Computed values

| Compound | Symmetry | Method | Calculated least direct gap [eV] |
|---|---|---|---|
| FrMoF6 | Immm | HSE06 | 2.26 |